| Formula | Symmetry | System | Method | Remark | Absolute Seebeck coefficient S(T = 600 K) at doping level N = 1e+18 cm⁻³ [μV/K] | Absolute Seebeck coefficient S(T = 600 K) at doping level N = 1e+19 cm⁻³ [μV/K] | Absolute Seebeck coefficient S(T = 600 K) at doping level N = 1e+20 cm⁻³ [μV/K] | Absolute Seebeck coefficient S(T = 600 K) at doping level N = 1e+21 cm⁻³ [μV/K] |
|---|---|---|---|---|---|---|---|---|
| zirconium tungstate | P2_13 | hole carriers | HSE06 with spin–orbit coupling | The holes are so heavy that they may hop rather than move in bands, which the calculation assumes | 798 | 600 | 401 | 200 |